With r2SCAN meta-GGA, we obtain for Y3MnC3 (space group Cmcm, orthorhombic) a mass of Al taken up in step 1 relative to initial sample mass of 2.6 %.
With r2SCAN+rVV10 with HSE06 band edges, we obtain for the cubic NaCl(110)/hexagonal MoTe2(0001) heterojunction a valence band offset (NaCl relative to MoTe2) of -2.33 eV and a conduction band offset (NaCl relative to MoTe2) of 3.14 eV.
With HSE06 with r2SCAN's spin-orbit shift, we obtain for ZrSe3/WS2 bilayer a theoretical energy gap of WS2 of 2.04 eV and a theoretical energy gap of ZrSe3 of 1.22 eV.
Calculations on the monoclinic Co2Al9(001)/tetragonal PrSF(001) interface with r2SCAN+rVV10 yield a shortest distance across the interface of 2.33 Å and an interface dipole of -0.141 eV.
Calculations on LaOCl/PtTe2 bilayer with r2SCAN+rVV10 with HSE06 band edges (remark: this method failed a lab check: barrier for holes) yield a valence band offset (PtTe2 relative to LaOCl) of 3.54 eV.
Calculations on the trigonal La2O2S(0001)/cubic Rb2SnCl6(111) heterojunction with r2SCAN+rVV10 with HSE06 band edges yield a valence band offset (La2O2S relative to Rb2SnCl6) of 2.71 eV and a conduction band offset (La2O2S relative to Rb2SnCl6) of 3.01 eV.
With r2SCAN+rVV10, we obtain for P213 PtAl(110) on Fm-3m Cu(110), fit 3 a work of separation per unit area of 3.49 J m⁻², a shortest distance across the interface of 2.40 Å and a contact potential difference V_CPD of 0.339 eV.
With r2SCAN+rVV10, we obtain for Pnma TcP3(100) on R-3m CuGaO2(11-20) a work of separation per unit area of 1.26 J m⁻², a shortest distance across the interface of 2.25 Å and an interface dipole of 0.148 eV.